Calculated properties

## bare Co(0001), C atom (in CO; bonded to O, and to Co of the surface; one of 2 alike) of the adsorbed product of the step Co(C5H5)(CO)* → Co(C5H5)* + CO* (earlier: CoCp(CO)2 dissociates at its bond to CO), coverage 1.19 per nm²
r2SCAN on r2SCAN+rVV10 geometries results
remark: the product may have lower forms
ground-state QTAIM charge of C: 0.86 e
q_Bader(C) with the core hole (hole charge included): 0.17 e
on-site spin magnetic moment μ_s of C (ground state, no core hole): -0.03 Bohr magnetons
local spin moment m_s(C) with the core hole present: -0.13 Bohr magnetons
number of electrons gained by the adsorbate on core-hole formation from Bader analysis, which overestimates the charge transfer: 1.11

## c-BN, boron-site vanadium, charge -1, spin 3/2, about C3v symmetry
r2SCAN on HSE06 geometries results
total boron spin population: 0.52 electrons
total nitrogen spin population: 0.36 electrons
total vanadium spin population: 2.13 electrons

## rutile SnO2 (space group No. 136), Tc_{Sn}, in its lowest form at each charge
HSE06 results
remark: the supercell may bias an open shell's anisotropy; not checked against measurements
lowest principal elastic dipole moment at charge 0 (positive sign: defect expands the lattice): -4.0 eV
median of the three elastic dipole tensor eigenvalues for the defect with charge 0 (positive when the crystal tends to expand): -3.9 eV
largest eigenvalue of the defect force-dipole tensor at charge 0 (positive when the defect expands the lattice): -3.5 eV

## amorphous indium gallium zinc oxide with an atomic ratio of In:Ga:Zn = 1:1:2, O vacancy holding one H (charge 0; as H on metal; the missing O was bonded to 1 In, 1 Ga and 2 Zn; nearest metals In at 1.6 Å, Zn at 2.3 Å, Zn at 2.4 Å, Ga at 2.4 Å and Ga at 3.5 Å)
HSE06 on r2SCAN geometries results
remark: not checked against measurements; a learned potential made the glass; this form is never the stable one in HSE06
overall ESR hyperfine broadening from In, Ga and H nuclei (standard deviation σ): 420.6 mT
rms width of the whole ESR spectrum from In, Ga and H hyperfine coupling with the dominant nucleus omitted: 6.1 mT
unpaired-spin participation ratio relative to the cell size (about 160 atoms): 0.043

## a-In-Ga-O (cation ratio In:Ga = 3:1), O atom (bonded to 4 In; 2.93 Å from the defect) at interstitial H (charge -1; as H on metal; nearest metals In at 1.8 Å, In at 1.9 Å, In at 3.0 Å, In at 3.1 Å and In at 3.1 Å)
r²SCAN results
remark: such values missed their lab check; a learned potential made the glass; usually not the lowest form at this charge
¹⁷O quadrupole coupling constant (C_Q): -1.91 MHz
EFG asymmetry parameter η: 0.66

## Ta2AlC (space group No. 194), N_{i}, most stable site, N next to 3 Al and 2 Ta, N taken from NH3 with release of H2
r2SCAN+rVV10 on rescaled r2SCAN geometries results
remark: not checked against measurements
energy of solution ΔE_sol (ZPE not included): -0.74 eV
ZPE-corrected solution energy (ZPE from r2SCAN): -1.15 eV

## a-In-Ga-O (cation ratio In:Ga = 2:1), In atom (bonded to 6 O; 3.41 Å from the defect) at interstitial H (charge +1; as a hydroxyl; nearest metals In at 2.5 Å, In at 2.6 Å, In at 2.7 Å, In at 2.7 Å and Ga at 3.2 Å)
HSE06 on r2SCAN geometries results
remark: such values missed their lab check, which had only other elements; a learned potential made the glass
C_Q (e²qQ/h) of ¹¹⁵In: 325 MHz

## surface reaction Si2H6(a) → SiH3SiH2(a) + H(a) on the Si termination of NbSi2(10-12) in the presence of 13.7 preadsorbed Si atoms per nm², 1.53 nm² cell
rev-vdW-DF2 results
remark: this method missed its lab check on clean surfaces' barriers; the layer has a lower arrangement that the search missed
energy barrier for the surface reaction from the adsorbed initial state: 0.60 eV
reverse reaction barrier with respect to separately adsorbed products: 1.51 eV
E_a,app (from the gas-phase reactant): 0.16 eV

## an O vacancy near the interface of HfO2 on In-terminated InP(001), 1.2 Å into the amorphous HfO2 from interface 1, the upper cation-terminated (001) face of InP against HfO2, at a site bonded to 2 Hf + 1 In
HISS results
remark: one site in one model; a nearby site is lower; a lower state of another sort isn't counted; a lower structure may be missing; the same calculation in HSE06 missed its lab check
effective correlation energy U for defect charge q = +1: -0.06 eV

## monoclinic HfO2 (space group P21/c), Nb on Hf's site next to Y on Hf's site, in its lowest form at each charge
HSEsol results
remark: not checked against measurements
Ω_rel at q = 0: 2.7 Å3
strain derivative of the formation energy in charge state 0 under tensile biaxial strain in the (001) plane: -49 meV/%
strain derivative of the defect formation energy under uniaxial tension along [100], charge state 0: -15 meV/%

## Pd2Al3 (space group No. 164), D513 structure, in shear on (0001) along [-12-10], other stresses relaxed
r²SCAN results
remark: the indices depend on the axes' setting, which may be turned 180° about c from the usual one
lowest Christoffel eigenvalue ρv² over all propagation directions at 17.5% shear strain: 8.3 GPa

## the reaction SiH2Cl2* → SiH2Cl* + Cl* on Si-terminated TaSi2(10-12) precovered with 6.5 I per nm², 1.53 nm² cell
r2SCAN+rVV10//rev-vdW-DF2 results
remark: the same calculation in rev-vdW-DF2 missed its lab check on clean surfaces' barriers; the layer rearranges into a higher form than its reference, and a lower one may exist; the search may have missed a lower arrangement of the layer
E_a,app (from the gas-phase reactant): 1.84 eV

## an N vacancy with added Cl near the interface of Si2N2O on Si(001), 0.2 Å into the Si from interface 1
HISS results
remark: one site in one model; the same calculation in HSE06 missed its lab check
E_t − E_v (+2/+1), Si: 0.43 eV
E_t − E_v (+1/0), Si: 1.00 eV

## reaction NiCl2* → NiCl* + Cl* on Ni-terminated δ-Ni2Si(100) (axes b < a < c) precovered with 7.6 CH3 per nm², 1.05 nm² cell
RPBE//rev-vdW-DF2 results
remark: the saddle has no imaginary mode on a rigid slab; the layer rearranges into a higher form than its reference, and a lower one may exist; the search may have missed a lower arrangement of the layer
E_a,app (from the gas-phase reactant): 0.64 eV
difference in gas-referenced transition-state energy between the covered and clean surfaces (covered − clean): 3.16 eV

## Cl-substituted OH/Si(111) (one OH atop each outermost Si, 7.8 OH per nm² replaced), removal of one surface atom as SiCl4(g), 1.15 nm² cell
HSE06//r2SCAN+rVV10 results
remark: not checked against measurements; an upper bound
energy of removal at the most favourable site found, using surface ligands where any are needed: 5.98 eV

## single-layer WSe2 encapsulated by one MoSe2 layer on each side in an AbA BaB AbA sequence, sites lettered from the bottom, anions in capitals, strained to a common lattice
rev-vdW-DF2 results
remark: not checked against measurements; sensitive to the choice of valence shells
per-interface interlayer cohesive energy: 22.95 meV Å⁻²

## α-Al2O3 (space group No. 167), Ta_{i}, net spin 2 μB at charge -1 and 1 μB at charge -2, in a metastable form at charge -1
HISS results
remark: one charge is never the lowest (negative U); this method missed its lab check
E(-/2-) - E_VBM: 6.77 eV
E_CBM - E(-/2-): 2.68 eV

## gaseous AlHCl2, name: dichlorohydridoaluminium
binary-encounter-Bethe (BEB) theory on Hartree-Fock orbitals with an ωB97M-V threshold results
remark: not checked against measurements
12 eV total electron ionisation (EI) cross-section: 0.0170 Å²
15 eV total electron ionisation (EI) cross-section: 0.994 Å²

## aqueous Sn–N bond cleavage by HF and H3O⁺ in the Sn(OH)3-NHSn(OH)3 cluster model of an oxidized tin nitride surface, 3 further explicit waters, etchant at 1 mol/L, its parts already together, a path on which the metal first binds the new group
LC-ωPBE-D3(BJ)/SMD//B3LYP-D4 results
remark: this method missed its lab check; includes the metal's uptake of water; the metal may hold too few waters; forms with a further bridge, which can be much lower, were left out
Gibbs energy change ΔG for forming the prereaction complex from the separated reactants at 25 °C: -133.6 kJ mol⁻¹
ΔG(TS2, Sn–N cleavage + H transfer) vs. separated reactants at 25 °C: -78.0 kJ mol⁻¹
relative free energy of the product complex (PC) at 25 °C, with the sum of the isolated reactants set to zero: -194.5 kJ mol⁻¹

## single Co adatom on the Ta(110) surface whose outermost layer is one-quarter Pd
RPBE results
remark: the same calculation in r2SCAN+rVV10 missed its lab check on metal adatoms; functionals disagree on its spin; the added element's arrangement is assumed
adatom adsorption energy, E_ads = E(slab+atom) − E(slab) − E(atom): -3.931 eV

## [WO(C6H6O7)(OH)(H2O)](aq), distorted octahedral, doublet, ligand bound by 1 alcohol OH and 2 carboxyl O, protonated at carboxyl O and coordinated alcohol O; ligand, in any protonation state: citrate
B3LYP-D4/C-PCM with no outer waters results
O–H bond length of the H with the most positive partial charge: 0.975 angstrom
zero-point energy (ZPE): 452.9 kJ mol⁻¹
ligancy of W: 6

## amorphous phosphosilicate with a 1:8 phosphorus-to-silicon atom ratio (represented by Si32P4O74), reaction P-O + H2S → P-SH + H-O of one molecule with one P-O bond, at one 1.59 Å bond picked for a low transition state and for a low product, with the attacked P bonded to 4 O, and the leaving O to 1 P and 1 Si at an angle of 136° to the bond
rev-vdW-DF2 on r2SCAN+rVV10 geometries results
remark: not checked against measurements; the glass is a bond-switching model
reactant complex energy with respect to the isolated molecule and the empty glass: -0.26 eV

## Si(OH)3-Ge(GeH3)3 + H2O2 reaction in water (Si–Ge bond oxidation, cluster model of SiGe), 3 further explicit waters, etchant at 1 mol/L, multistep oxidation
PBE0-D3(BJ)/SMD//B3LYP-D4 results
remark: this method missed its lab check
Gibbs energy change ΔG for forming the prereaction complex from the separated reactants at 25 °C: 8.6 kJ mol⁻¹
G_rel of the intermediate (adduct, 25 °C, separated reactants as reference): 69.5 kJ mol⁻¹
G(TS2) − G(separated reactants) at 25 °C (TS2: Ge–O formation, Si–Ge and O–O cleavage, H transfer): 76.2 kJ mol⁻¹
relative free energy of the product complex (PC) at 25 °C, with the sum of the isolated reactants set to zero: -429.0 kJ mol⁻¹

## InSb (space group No. 216), in shear on (111) along [-1-12], other stresses relaxed
r²SCAN results
d_min(In–Sb) at peak stress (neighbor pairs of the unstrained lattice): 2.8 angstrom
maximum In–Sb bond length at peak stress (bonds as defined in the unstrained crystal): 2.96 angstrom

## gaseous W(SiH3)(CH3)5
ωB97X-D3(BJ) results
μ: 2.54 D

## TiN(111), with a full layer of NH in the places of the next N, band of the bend of NH bonded to three Ti (the 3rd highest in wavenumber of 3 such; 11 modes per cell), 0.9 nm² cell
rev-vdW-DF2 results
remark: not checked against measurements; an idealized termination
infrared intensity per cell for polarization perpendicular to the surface: 0.0 km/mol

## La-doped HfO2/SiO2 on Si(001), added O atom (bonded to 1 H at 0.96 Å and 1 Si at 1.63 Å with an angle of 123°; 0.9 Å into the amorphous SiO2 from the Si/SiO2 interface at the channel's lower face) at a Si dangling bond (backed by two Si and one O) with added OH (charge 0; 0.7 Å into the amorphous SiO2 from the Si/SiO2 interface at the channel's lower face) in a stack
PBEsol ΔSCF on HSE06 geometries results
remark: atoms' shifts narrowly missed their lab check; one small model of the interface
O 1s CLS vs. the average BE in the interior of the defect-free a-SiO2 layer atop the channel: -0.55 eV
initial-state contribution to the O 1s core-level shift, referenced to the mean line in the defect-free amorphous SiO2 on the channel's upper face: -0.32 eV
final-state (screening) part of the O 1s shift relative to the mean line inside the amorphous SiO2 on the channel's upper face without the defect: -0.23 eV

## reaction Al(N(CH3)2)2(iPr-amd)* → Al(N(CH3)2)2* + iPr-amd* on Al/Cu-terminated η2-CuAl(001) (axes b < c < a), iPr-amd: N,N'-diisopropylacetamidinate
harmonic transition-state theory on rev-vdW-DF2 results
remark: this method missed its lab check on barriers; DFT didn't follow the whole path
log10 of the rate constant of the forward reaction in s⁻¹ at 200 °C: -1.3
log10 of the rate constant of the forward reaction in s⁻¹ at 300 °C: 1.0
log10 of the rate constant of the forward reaction in s⁻¹ at 400 °C: 2.6
common logarithm of the rate constant of the back reaction in s⁻¹ per site, at 300 °C and unit coverages: -5.6
log10 of the reaction probability per incident gas molecule at 300 °C: -0.1

## SiCl4* → SiCl3* + Cl* step on Si-terminated Mo3Si(110) at a N(CH3)2 precoverage of 3.7 nm⁻², 1.35 nm² cell
RPBE//rev-vdW-DF2 results
remark: the search may have missed a lower arrangement of the layer; DFT didn't follow the whole path
E_a,app (from the gas-phase reactant): 2.76 eV

## (10-10) 180° domain wall in wurtzite Al0.667Ca0.167Hf0.167N, the zigzag inversion boundary IDB*, one random arrangement of 216 sites
PBEsol on r2SCAN+rVV10 geometries results
remark: not checked against measurements
domain wall energy: 131 mJ/m²
average barrier to domain-wall displacement by one step with the wall constrained to stay planar: 345 mJ/m²

## monoclinic ZrO2 (space group No. 14), Sc_{Zr}–V_{O} center, charge +1, on the O site with 3 Zr at 2.05 to 2.16 Å, atom: Zr with 6 O at 2.03 to 2.16 Å, 2.3 Å from the defect
r2SCAN ΔSCF results
remark: such values missed their lab check, which had only other elements
Zr 3d binding energy shift with respect to the pristine bulk: 0.33 eV
initial-state contribution to the Zr 3d core-level shift relative to the perfect crystal: 0.30 eV
final-state relaxation contribution to the Zr 3d BE shift from the perfect-lattice value: 0.03 eV

## amorphous indium gallium zinc oxide with an atomic ratio of In:Ga:Zn = 2:1:3, O atom (bonded to 1 In, 1 Ga and 1 Zn; 1.76 Å from the defect) at interstitial H (charge -1; as a hydroxyl; nearest metals Zn at 2.4 Å, Ga at 2.4 Å, In at 2.6 Å, In at 2.8 Å and Zn at 3.0 Å)
r²SCAN results
remark: not checked against measurements; a learned potential made the glass; metals trap two of the electrons, and in HSE06 such forms are almost never as stable as charge +1; without the cell's charged background, about 0.2 eV higher per unit of positive charge; with the core hole its sign may differ
initial-state O 1s binding energy relative to the average for oxygen in the defect-free film: -0.05 eV
initial-state contribution to the O 1s binding energy shift, referenced to the same atom with no defect present: 0.09 eV